Calculated properties

## an O vacancy with added F near the interface of amorphous Al2O3 on amorphous SiO2, 2.1 Å into the amorphous Al2O3 from interface 1
HSE06 results
remark: one site in one model; a metastable level; the glass itself may hold the carrier; this method missed its lab check
Et − Ev (+1/0), a-Al2O3: 5.03 eV